First-principles data

## dissociation of adsorbed PH3 into adsorbed PH2 and H on Ni/Si-terminated NiSi(010) (b < a < c setting)
rev-vdW-DF2 results
P-H bond length in the transition state (breaking bond): 1.49 angstrom
modulus of the imaginary harmonic frequency of the transition structure on a rigid slab: 92 1/cm
q_Bader(ads) at the TS: -0.10 e
zero-point energy correction to the forward activation energy: -0.05 eV

## dissociation of adsorbed PH2 into adsorbed PH and H on the Co/Si-terminated CoSi(100) surface
rev-vdW-DF2 results
P-H bond length in the transition state (breaking bond): 1.84 angstrom
modulus of the imaginary harmonic frequency of the transition structure on a rigid slab: 319 1/cm
q_Bader(ads) at the TS: -0.49 e
zero-point energy correction to the forward activation energy: -0.09 eV